Calculated properties

Task: estimate the DFT (r2SCAN) result for an O atom (bonded to 1 Ga and 2 Zn; to 1 Ga and 3 Zn without the defect; 3.02 Å from the defect) at an O vacancy holding one H (charge +1; as H on metal; the missing O was bonded to 1 Ga and 3 Zn; nearest metals Ga at 1.9 Å, Zn at 2.1 Å, Zn at 2.7 Å, Zn at 3.3 Å and Zn at 3.4 Å) in low-density amorphous InGaZnO<sub>4</sub> (5.53 g/cm³) (remark: not checked against measurements; a learned potential made the glass; without the cell's charged background, about 0.2 eV higher per unit of positive charge; with the core hole its sign may differ).
Answer: O 1s binding energy shift in the initial-state approximation, relative to the O mean in the pristine film -0.61 eV and initial-state O 1s core-level binding energy shift relative to the same atom in the defect-free structure 0.11 eV